MnFe2 [C2/m], uniaxial strain ε = -0.75% along [100] / MACE-MPA-0 (machine-learned potential) / average volume per atom: 10.7 Å³ per atom